Simulation summary

CrMnAsF (space group P4/nmm) was studied in r2SCAN+rVV10, where its maximum atomic magnetic moment μ_max equals 4.34 μ_B and its energy change from FM to the most stable non-FM ordering equals -153 meV per magnetic atom.

Co7Al6 (space group I4/mmm) (double counting: fixed, bands: pbesol, kelvin: 600) was studied in PBEsol+DMFT at 600 K with a fixed double counting, where its magnetic-ion share of the DMFT DOS at the gap edge where that share is smaller (0 if gapless or if a wide band sets the gap) equals 0.00 %.